Simulation summary

Ir [Fm-3m], (111) cleavage through a layer of substitutional Mn on Ir sites, 3.91 Mn per nm² or 1 per 4 primitive cells of the plane, neutral cell, cut between atomic planes 2.22 Å apart / DFT (r2SCAN) / energy per unit area to pull the two half-crystals rigidly apart by 0.25 Å 0.518 J m⁻² / energy per unit area to pull the two half-crystals rigidly apart by 0.45 Å 1.288 J m⁻² / energy per unit area to pull the two half-crystals rigidly apart by 0.65 Å 2.078 J m⁻² / energy per unit area to pull the two half-crystals rigidly apart by 0.9 Å 2.931 J m⁻² / energy per unit area to pull the two half-crystals rigidly apart by 1.4 Å 4.059 J m⁻² / energy per unit area to pull the two half-crystals rigidly apart by 2.2 Å 4.792 J m⁻²